First-principles data

When CdMg₃O₄ [R3m] is calculated with LDA, the hole effective mass (harmonic mean over directions) is 1.056 mₑ.
When CsHF2 [R-3m] is calculated with r2SCAN+rVV10+SOC, the ΔH_f is -2.42 eV atom⁻¹. In the lab, CsHF2 (I4/mcm) shows a formation enthalpy of -903.9 kJ/mol, or -2.342 eV/atom (298.15 K).
When Ga5AlPAs5 [P3m1] is calculated with rev-vdW-DF2, the conduction-band effective mass is 0.06 mₑ.
We ran PBEsol on Cs₄S₅Se [Cm] and found that its hole effective mass (harmonic mean over directions) is 2.628 mₑ, its Hill shear modulus is 7.28 GPa, its VRH Young's modulus is 18.49 GPa, its Poisson's ratio (Voigt–Reuss–Hill average) is 0.270 and its aggregate compressional wave velocity V_P is 2.448 km s⁻¹.